Compound  Space group  Case  Theory  Result
FeCo6Pd(11-20)  P3m1  t_film = 5.0 Å  DFT-PBEsol  magnetic moment 1.71 μB/atom
Sn3AsTe2  C2/m  -  DFT-PBEsol  a 13.81 Å; lattice constant b 6.052 Å; unit cell dimension c 4.253 Å; calculated density 6.740 g cm⁻³; mean nearest-neighbour (NN) spacing 2.951 Å; β (conventional cell) 107.9 degrees
ordered CsAl0.5Ga0.5H2  Pm  -  DFT-r2SCAN  enthalpy of mixing ΔH_mix from the Cmcm end members CsAlH2 and CsGaH2 -7.006 meV/atom
Rh2Pd13(010)  P-1  t_film = 11.6 Å  DFT-PBEsol  magnetic moment 0.00 μB/atom
CoCNO2H5Cl2  C2/c  -  r2SCAN+rVV10  a 7.535 Å; lattice constant b 11.27 Å; unit cell dimension c 6.802 Å
MoOBr4  I4  Cl substituting for O, 1 in 5  DFT-HSE06  calculated largest gap near E_F 0.496 eV; calculated highest occupied to lowest unoccupied eigenvalue gap 0.140 eV; total magnetic moment per cell 1 μ_B; maximum spin magnetic moment on a single atom 0.729 μ_B
Pt4AuCu(110)  P4/mmm  t_film = 3.9 Å  r2SCAN+SOC  electronic density of states near the Fermi level (within about 0.2 eV) 1.328 states/eV per atom
Si2GeSn  Fmm2  (010) surface, 9.7 Å film, hydrogen-capped  DFT-HSE06  EA 3.49 eV
LaCuIrGe2(100)  I-4m2  t_film = 6.3 Å  DFT-r2SCAN  mean nearest-neighbour (NN) spacing 2.531 Å; distance between the top and bottom atomic planes of the slab 4.804 Å; separation of the closest pair of atoms 2.375 Å
Ba4ZrTa3O12  R-3m  -  MACE-MPA-0 (machine-learned potential)  bulk modulus K 103 GPa
ordered LaRh2Ga1.5Al0.5  P-4m2  neutral antisite rhodium on the gallium sublattice (Rh_Ga) (5-fold site), supercell size: 30 atoms  DFT-PBEsol  electronic density of states near the Fermi level (within about 0.4 eV) 0.559 states/eV per atom
HfZrAsP  P63mc  Ti substituting for Zr, 1 in 8  DFT-PBEsol  ΔE_sub 0.65 eV